Simulation summary

C3NbTa4Ti [P3m1, #156] / MACE-MPA-0 (machine-learned potential) / C44 71.85 GPa / ν_VRH 0.317 / longitudinal wave velocity of the polycrystalline aggregate 5.656 km/s / polycrystalline transverse sound velocity 2.927 km/s / θD^el 407.4 K
Zn2Ge [Fm-3m] / DFT-LDA / C44 20.36 GPa / ν_VRH 0.412 / longitudinal wave velocity of the polycrystalline aggregate 3.856 km/s / polycrystalline transverse sound velocity 1.489 km/s / θD^el 196.3 K
GaIrZr4 [I422, #97] / PET-OMat-S (machine-learned potential) / C44 37.32 GPa / ν_VRH 0.405 / longitudinal wave velocity of the polycrystalline aggregate 4.100 km/s / polycrystalline transverse sound velocity 1.639 km/s / θD^el 202.9 K
As4Mg2PbSi [I-4, #82] / SevenNet-l3i5 (machine-learned potential) / C44 19.67 GPa / ν_VRH 0.360 / longitudinal wave velocity of the polycrystalline aggregate 3.985 km/s / polycrystalline transverse sound velocity 1.862 km/s / θD^el 207.8 K
ScPt2Sn [P4/mmm] / GGA-PBEsol / C44 47.49 GPa / ħω_p (directional average) 5.574 eV / ħω_p,ab 4.570 eV / intraband plasma frequency ωp (E ∥ c) 7.173 eV / orientationally averaged ρλ figure of merit 10.95 10⁻¹⁶ Ω m² / ρ0λ within the basal plane 13.85 10⁻¹⁶ Ω m²
CHf2O [P4/mmm, #123] / MACE-MPA-0 (machine-learned potential) / C44 89.59 GPa / ν_VRH 0.284 / longitudinal wave velocity of the polycrystalline aggregate 5.637 km/s / polycrystalline transverse sound velocity 3.094 km/s / θD^el 449.0 K
Ir3MoTi4 [I4/mmm, #139] / PET-OMat-S (machine-learned potential) / C44 90.05 GPa / ν_VRH 0.322 / longitudinal wave velocity of the polycrystalline aggregate 5.221 km/s / polycrystalline transverse sound velocity 2.678 km/s / θD^el 360.9 K
Al2Ba3MoO9 [P-3m1, #164] / GGA-PBEsol / C44 64.74 GPa / highest Γ-point phonon frequency of the simulation cell 740.0 cm-1 / ν_VRH 0.287 / longitudinal wave velocity of the polycrystalline aggregate 6.321 km/s / polycrystalline transverse sound velocity 3.454 km/s / θD^el 498.9 K
IrCuAl2 [P63mc] / MACE-MPA-0 (machine-learned potential) / C44 36.71 GPa / ν_VRH 0.328 / longitudinal wave velocity of the polycrystalline aggregate 5.088 km/s / polycrystalline transverse sound velocity 2.575 km/s / θD^el 350.0 K
Cu3Rh [P-6m2, #187] / MACE-MPA-0 (machine-learned potential) / C44 47.63 GPa / ν_VRH 0.333 / longitudinal wave velocity of the polycrystalline aggregate 4.846 km/s / polycrystalline transverse sound velocity 2.428 km/s / θD^el 346.7 K
AlIr2TiY [I-4m2, #119] / MACE-MPA-0 (machine-learned potential) / C44 32.08 GPa / ν_VRH 0.386 / longitudinal wave velocity of the polycrystalline aggregate 4.321 km/s / polycrystalline transverse sound velocity 1.865 km/s / θD^el 236.6 K
AsNa2Rb [Fm-3m, #225] / GGA-PBEsol / C44 9.64 GPa / ν_VRH 0.283 / longitudinal wave velocity of the polycrystalline aggregate 3.321 km/s / polycrystalline transverse sound velocity 1.826 km/s / θD^el 204.2 K
AsCsZn [P-6m2, #187] / MACE-MPA-0 (machine-learned potential) / C44 10.19 GPa / ν_VRH 0.236 / longitudinal wave velocity of the polycrystalline aggregate 3.151 km/s / polycrystalline transverse sound velocity 1.851 km/s / θD^el 192.5 K
LaNS2Sc2 [P-3m1, #164] / MACE-MPA-0 (machine-learned potential) / C44 75.77 GPa / ν_VRH 0.244 / longitudinal wave velocity of the polycrystalline aggregate 6.059 km/s / polycrystalline transverse sound velocity 3.527 km/s / θD^el 447.3 K
ordered ZnS0.8Te0.2 [R3m, #160] / Stillinger-Weber (force field) / C44 25.12 GPa / ν_VRH 0.352 / longitudinal wave velocity of the polycrystalline aggregate 5.863 km/s / polycrystalline transverse sound velocity 2.802 km/s / θD^el 335.9 K
AlInN4Sc2 [R-3m, #166] / PET-OMat-S+D3(BJ) (machine-learned potential) / C44 103.8 GPa / ν_VRH 0.251 / longitudinal wave velocity of the polycrystalline aggregate 8.123 km/s / polycrystalline transverse sound velocity 4.681 km/s / θD^el 699.1 K
InMgScY [F-43m, #216] / HSE / C44 65.24 GPa / ν_VRH 0.259
N4V3Zr3 [R32, #155] / PET-OMAD-S (machine-learned potential) / C44 125.0 GPa / ν_VRH 0.279 / longitudinal wave velocity of the polycrystalline aggregate 7.486 km/s / polycrystalline transverse sound velocity 4.144 km/s / θD^el 604.9 K
AuPdSnZr [F-43m, #216] / HSE12s / C44 59.43 GPa / ν_VRH 0.429
Au2CuSc2Zn [I4/mmm, #139] / PET-MAD-S 1.6 (machine-learned potential) / C44 41.73 GPa / ν_VRH 0.333 / longitudinal wave velocity of the polycrystalline aggregate 4.002 km/s / polycrystalline transverse sound velocity 2.004 km/s / θD^el 259.4 K
CHf2Sb [R-3m, #166] / PET-OMat-S (machine-learned potential) / C44 43.62 GPa / ν_VRH 0.352 / longitudinal wave velocity of the polycrystalline aggregate 4.075 km/s / polycrystalline transverse sound velocity 1.948 km/s / θD^el 250.3 K
Ga2MnO4 [I-4, #82] / DFT-LDA / C44 44.17 GPa / highest Γ-point phonon frequency of the simulation cell 708.0 cm-1 / largest single-site spin moment (m_max) 4.675 μB / ν_VRH 0.372 / longitudinal wave velocity of the polycrystalline aggregate 5.210 km/s / polycrystalline transverse sound velocity 2.354 km/s; vs expt.: Ga2MnO4 (spinel, Fd-3m): ordered moment = 3.6 μB (for Mn, Mn2+ on tetrahedral A sites, neutron diffraction)
HgMg2S6Zn3 [P3m1, #156] / PET-OMat-S (machine-learned potential) / C44 20.38 GPa / ν_VRH 0.323 / longitudinal wave velocity of the polycrystalline aggregate 4.774 km/s / polycrystalline transverse sound velocity 2.441 km/s / θD^el 289.6 K
BaMgAu2Si2 [P-3m1] / MACE-MPA-0 (machine-learned potential) / C44 30.94 GPa / ν_VRH 0.291 / longitudinal wave velocity of the polycrystalline aggregate 3.778 km/s / polycrystalline transverse sound velocity 2.051 km/s / θD^el 243.6 K
AlAu4ZnZr2 [P-3m1, #164] / PET-OMat-S (machine-learned potential) / C44 44.86 GPa / ν_VRH 0.351 / longitudinal wave velocity of the polycrystalline aggregate 3.968 km/s / polycrystalline transverse sound velocity 1.899 km/s / θD^el 239.3 K
Ca3SeO6 [R-3] / PBE0 / C44 53.63 GPa / highest Γ-point phonon frequency of the simulation cell 762.3 cm-1 / ν_VRH 0.287 / longitudinal wave velocity of the polycrystalline aggregate 7.134 km/s / polycrystalline transverse sound velocity 3.897 km/s / θD^el 563.1 K
GeO6SeSr [P312, #149] / SevenNet-l3i5 (machine-learned potential) / C44 39.64 GPa / ν_VRH 0.292 / longitudinal wave velocity of the polycrystalline aggregate 5.979 km/s / polycrystalline transverse sound velocity 3.240 km/s / θD^el 456.5 K
Pd2AuAl [P4/mmm] / PET-OMAD-S (machine-learned potential) / C44 72.50 GPa / ν_VRH 0.373 / longitudinal wave velocity of the polycrystalline aggregate 4.335 km/s / polycrystalline transverse sound velocity 1.950 km/s / θD^el 266.8 K
Ba2SiSnZn2 [P-6m2, #187] / MACE-MPA-0 (machine-learned potential) / C44 21.51 GPa / ν_VRH 0.266 / longitudinal wave velocity of the polycrystalline aggregate 3.654 km/s / polycrystalline transverse sound velocity 2.063 km/s / θD^el 219.8 K
MgNiPd2 [P4/mmm] / GGA-PBEsol / C44 98.35 GPa / ν_VRH 0.358 / longitudinal wave velocity of the polycrystalline aggregate 4.916 km/s / polycrystalline transverse sound velocity 2.313 km/s / θD^el 323.8 K
CdHg3SeTe3 [R3m] / PET-MAD-S 1.6 (machine-learned potential) / C44 8.48 GPa / ν_VRH 0.372 / longitudinal wave velocity of the polycrystalline aggregate 2.770 km/s / polycrystalline transverse sound velocity 1.249 km/s / θD^el 129.6 K
Hf2RuW [P4/mmm, #123] / SevenNet-l3i5 (machine-learned potential) / C44 28.14 GPa / ν_VRH 0.404 / longitudinal wave velocity of the polycrystalline aggregate 3.776 km/s / polycrystalline transverse sound velocity 1.517 km/s / θD^el 196.1 K